Simulation summary

CoCuGe2 (space group Pnnm) by PBEsol => V/N 14.0 Å³/atom
LaAlSi (space group I4₁md) by rev-vdW-DF2 => E_form -0.70 eV/atom
IrRhCo₂ (space group P3m1) by PBE (remark: doubtful: the average over energy may be far from the value at the Fermi level itself, and can even change the other way) => DOS within ~0.2 eV of EF 1.053 states/eV per atom
DyLaNi2C4 (space group Amm2), +2.4% biaxial strain in the (001) plane by PBEsol => unit-cell edge length a 7.671 Å, unit-cell edge length b 4.617 Å, unit cell dimension c 5.865 Å, D_calc 7.464 g/cm³, mean nearest-neighbour distance 1.843 Å, shortest Ni–neighbor distance in the first coordination shell 1.947 Å
Hf₂CGe (space group Imm2), with the lattice vectors of Hf₂CSi by r²SCAN => mean nearest-neighbour distance 2.282 Å, ⟨dNN⟩ (Ge site, 2-fold coordination) 2.207 Å
HfVS₄ (space group P3̄m1), (0001) plane strained biaxially by +2% by PBE+D3(BJ) => unit-cell edge length a 3.502 Å, unit cell dimension c 22.03 Å, D_calc 5.079 g/cm³, mean nearest-neighbour distance 2.463 Å, shortest S–neighbor distance in the first coordination shell 2.408 Å, maximum first-shell bond length around sulfur 2.516 Å
TiSnTaS₆ (space group P3m1), (0001) plane strained biaxially by +1% by r²SCAN => DOS within ~0.2 eV of EF 0.289 states/eV per atom
VSeTe, sheet, +3% uniaxial strain in its plane, at right angles to a shortest lattice vector, other dimensions held by LDA => net magnetization 0.19 μ_B/atom
hafnium(IV) sulfide, two-dimensional (2D) nanosheet by HSE06 => calculated energy gap 2.00 eV
HfPtS4 (space group P2/m) by optB88-vdW (remark: doubtful: the k-points may have missed a band edge, or a crossing of bands) => electron band mass 0.41 m0
Sb₂SSeTe (space group R3m), (0001) plane strained biaxially by -0.75% by rVV10 => V/N 28.7 Å³/atom
PtPdSi₂ (space group Pmn2₁), -1% uniaxial deformation along [100] by PBEsol => calculated energy gap 0.00 eV